CaNb2O4 (#57), holes by r2SCAN + SOC -> S at carrier concentration 1e+18 cm⁻³ and T = 300 K 447 μV/K, S at carrier concentration 1e+19 cm⁻³ and T = 300 K 253 μV/K, S at carrier concentration 1e+20 cm⁻³ and T = 300 K 95 μV/K, S at carrier concentration 1e+21 cm⁻³ and T = 300 K 25 μV/K
BiRe2O6 (#15), holes by r2SCAN + SOC (remark: The undoped crystal's own electrons and holes change the coefficient by 10 μV/K or more up to 10²¹ per cm³ at 300 K, up to 10²¹ at 600 K and up to 10²¹ at 900 K, and the second set's often at heavier doping and lower temperature too. Those values, of which some even have their sign reversed, hang on the overlap, and on giving electrons and holes the same relaxation time. r2SCAN can close a real gap. HSE06 gives these bands no gap) -> S at carrier concentration 1e+18 cm⁻³ and T = 300 K -11 μV/K, S at carrier concentration 1e+19 cm⁻³ and T = 300 K -11 μV/K, S at carrier concentration 1e+20 cm⁻³ and T = 300 K -12 μV/K, S at carrier concentration 1e+21 cm⁻³ and T = 300 K -18 μV/K
CaC2 (I4/mmm), electrons by HSE06 + SOC -> S at carrier concentration 1e+18 cm⁻³ and T = 300 K -469 μV/K, S at carrier concentration 1e+19 cm⁻³ and T = 300 K -274 μV/K, S at carrier concentration 1e+20 cm⁻³ and T = 300 K -106 μV/K, S at carrier concentration 1e+21 cm⁻³ and T = 300 K -25 μV/K
Ca2ZrSi4O12 (#11), electrons by r2SCAN + SOC -> S at carrier concentration 1e+18 cm⁻³ and T = 300 K -595 μV/K, S at carrier concentration 1e+19 cm⁻³ and T = 300 K -400 μV/K, S at carrier concentration 1e+20 cm⁻³ and T = 300 K -226 μV/K, S at carrier concentration 1e+21 cm⁻³ and T = 300 K -92 μV/K
BeGeP2 (#122), holes by HSE06 + SOC -> S at carrier concentration 1e+18 cm⁻³ and T = 300 K 486 μV/K, S at carrier concentration 1e+19 cm⁻³ and T = 300 K 296 μV/K, S at carrier concentration 1e+20 cm⁻³ and T = 300 K 140 μV/K, S at carrier concentration 1e+21 cm⁻³ and T = 300 K 39 μV/K
alpha-AgSbS2 (#15), holes by r2SCAN + SOC -> S at carrier concentration 1e+18 cm⁻³ and T = 300 K 644 μV/K, S at carrier concentration 1e+19 cm⁻³ and T = 300 K 446 μV/K, S at carrier concentration 1e+20 cm⁻³ and T = 300 K 258 μV/K, S at carrier concentration 1e+21 cm⁻³ and T = 300 K 103 μV/K
TaCl4 (#12), electrons by HSE06 + SOC -> S at carrier concentration 1e+18 cm⁻³ and T = 300 K -626 μV/K, S at carrier concentration 1e+19 cm⁻³ and T = 300 K -428 μV/K, S at carrier concentration 1e+20 cm⁻³ and T = 300 K -236 μV/K, S at carrier concentration 1e+21 cm⁻³ and T = 300 K -77 μV/K
Cd3ZnO4 (#31), electrons by r2SCAN + SOC (remark: The undoped crystal's own electrons and holes change the coefficient by 10 μV/K or more up to 10¹⁸ per cm³ at 600 K and up to 10¹⁹ at 900 K, and the second set's often at heavier doping and lower temperature too. Those values hang on the gap, and on giving electrons and holes the same relaxation time. r2SCAN usually makes a gap too narrow. HSE06 gives these bands a gap of 1.29 eV) -> S at carrier concentration 1e+18 cm⁻³ and T = 300 K -184 μV/K, S at carrier concentration 1e+19 cm⁻³ and T = 300 K -66 μV/K, S at carrier concentration 1e+20 cm⁻³ and T = 300 K -25 μV/K
Sn5O6 (P21/c), electrons by r2SCAN + SOC -> S at carrier concentration 1e+18 cm⁻³ and T = 300 K -512 μV/K, S at carrier concentration 1e+19 cm⁻³ and T = 300 K -316 μV/K, S at carrier concentration 1e+20 cm⁻³ and T = 300 K -137 μV/K, S at carrier concentration 1e+21 cm⁻³ and T = 300 K -39 μV/K
MgCdTe2 (#26), electrons by r2SCAN + SOC -> S at carrier concentration 1e+18 cm⁻³ and T = 300 K -263 μV/K, S at carrier concentration 1e+19 cm⁻³ and T = 300 K -100 μV/K, S at carrier concentration 1e+20 cm⁻³ and T = 300 K -26 μV/K
double half-Heusler Ti2Ni2InSb, holes by HSE06 + SOC -> S at carrier concentration 1e+18 cm⁻³ and T = 300 K 680 μV/K, S at carrier concentration 1e+19 cm⁻³ and T = 300 K 482 μV/K, S at carrier concentration 1e+20 cm⁻³ and T = 300 K 284 μV/K, S at carrier concentration 1e+21 cm⁻³ and T = 300 K 100 μV/K
Ba2Bi2S5 (C2/m), electrons by HSE06 + SOC -> S at carrier concentration 1e+18 cm⁻³ and T = 300 K -452 μV/K, S at carrier concentration 1e+19 cm⁻³ and T = 300 K -260 μV/K, S at carrier concentration 1e+20 cm⁻³ and T = 300 K -113 μV/K, S at carrier concentration 1e+21 cm⁻³ and T = 300 K -53 μV/K